Simulation summary

Within PBEsol, orthorhombic zirconium tin sulfide ZrSnS4 (space group Imma, #74) is found to have a volume of 23.1 Å³ per atom.
Within HSE06, Sc-site Zn in AlB2-type ScB2 (1/8 substitution) is found to have a density of states within about 0.4 eV of the Fermi level of 0.203 states/eV per atom.
In-site Hg (site 1 of 2) in tetragonal magnesium indium selenide MgIn2Se4 (space group I-4, #82) (1/10 substitution) was studied in PBEsol, where its substitution energy equals 1.89 eV.
Within HSE06+D3(BJ), a neutral vacancy on the As sublattice (site 1 of 2) in monoclinic AsTe2 (space group P2_1, #4) (36-atom simulation cell, As-rich chemical potentials) (remark: doubtful: it includes the strain energy of another functional's geometry) is found to have a formation energy of 1.62 eV.
Within LDA, a neutral vacancy on the Nb sublattice (site 1 of 2) in monoclinic potassium tantalum niobium oxide K3TaNb2O9 (space group Pm, #6) (30 atoms per supercell) (remark: doubtful: the moment doesn't fit the electron count, so bands are partly filled on this k-mesh) is found to have a calculated widest gap near the Fermi level of 1.166 eV and a calculated gap between filled and empty levels of 0.000 eV.
the tetragonal CaBiO2I(100) surface (space group I4mm, #107) (slab thickness = 8.0 Å) was studied in PBEsol, where its calculated band gap equals 2.34 eV.
hexagonal Hf3Ru3Ge2Si (space group P-62m, #189) was studied in MACE-MPA-0 (machine-learned potential), where its bulk modulus equals 216 GPa.
orthorhombic intermetallic CoCu8 (space group Immm, #71) was studied in PBEsol, where its net magnetic moment equals 0.11 μB per atom.
cubic barium ruthenium antimonide BaRu4Sb12 (space group Im-3, #204) was studied in r2SCAN, where its density of states within about 0.4 eV of the Fermi level equals 0.638 states/eV per atom.
Within PBEsol, N-site C in orthorhombic V3AsN (space group Cmcm, #63) (1/6 substitution) is found to have a substitution energy of 1.36 eV.
Within MEAM (force field), the (11-20) surface of Mn2FeCo (space group R3m) (7.3 Å film) is found to have a surface energy of 1.84 J/m².
monoclinic cerium yttrium rhodium phosphide CeYRh2P2 (space group Pc, #7) was studied in SOGGA, where its density of states within about 0.4 eV of the Fermi level equals 1.488 states/eV per atom.